Calculations on antimony substituting for selenium in ordered Cd₀.₅Zn₀.₅Se (space group I4̄2d, tetragonal) (site fraction 1/16) with DFT (PBEsol) (remark: doubtful) yield a M_tot per cell of 0.328 Bohr magnetons and a largest single-site spin moment (m_max) of 0.080 Bohr magnetons. With TM, we obtain for Hf₄ZrC₂N₃ (space group C2/m, monoclinic) a mean density of states in a window of roughly ±0.2 eV centred on E_F of 0.233 states/eV per atom. With r2SCAN meta-GGA, we obtain for NbAu2 (space group Cmcm) a mean density of states in a window of roughly ±0.2 eV centred on E_F of 0.485 states/eV per atom. Calculations on SrAg₂AlSe₄ (space group I222, orthorhombic) with DFT (PBEsol) yield an atomic volume of 23.8 Å³ per atom.